Computed values

tetragonal CrPd4 (I4/m, tetragonal) | TASK (remark: not the ground state) | computed band gap 0.00 eV
MgZnS2 (P3m1) | HSE | computed band gap 3.69 eV
rhombohedral Al3B2P3Sb2 (R3m, rhombohedral), on the lattice of Al3B2P3As2 | optB86b-vdW | density of states within about 0.2 eV of the Fermi level 0.154 states/eV per atom
orthorhombic Cd6PtAg (Amm2, orthorhombic) | GGA-PBEsol (remark: doubtful: it relaxed to a cell whose proportions differ from the given one's by over 8%) | formation energy -0.12 eV/atom
Bi4O4TeS (Cmmm) | GGA-PBEsol (remark: doubtful: it relaxed to a cell whose proportions differ from the given one's by over 8%) | bulk modulus 85 GPa
β-bismuth(III) arsenate | HSE | computed smallest direct gap 4.360 eV
cubic Rb2LiYF6 (Fm-3m, cubic) | N12 | lowest optical phonon at the zone centre (negative if imaginary) 73.31 cm⁻¹ | mean electronic relative permittivity 2.148 | long-wavelength refractive index (mean over directions) 1.466 | birefringence (extraordinary less ordinary index) 0.000
monoclinic BaSrZnO2Br2 (Cm, monoclinic) | MACE-MPA-0 (machine-learned potential) | elastic Debye temperature 207.4 K
orthorhombic Cd2Mg2STe3 (Pmm2, orthorhombic) | GGA-PBEsol (remark: doubtful) | static dielectric constant 9.6
tetragonal Ni2AuGa (P4/mmm, tetragonal) | HSE12s | lowest optical phonon at the zone centre (negative if imaginary) 92.55 cm⁻¹
monoclinic SrCa2Te2Se (C2/m, monoclinic) | mBEEF (remark: doubtful: it includes the strain energy of another functional's geometry) | formation energy -1.97 eV/atom
InGa2AlAs4 (Pmm2), -0.8% biaxial strain in the (001) plane | GGA-PBEsol | lowest optical phonon at the zone centre (negative if imaginary) 51.06 cm⁻¹